compound & symmetry & system & functional & mean C–In distance over 4 neighbors of the defect C atom in a 64-site cell with one k-point [Å] & net integrated spin magnetization [Bohr magnetons] \\
\hline
cubic indium(III) phosphide & F-43m, no. 216 & pair made of substitutional C on the P site and substitutional Se on the P site, defect charge 0, Cs point symmetry & r2SCAN meta-GGA & 2.226 & 0 \\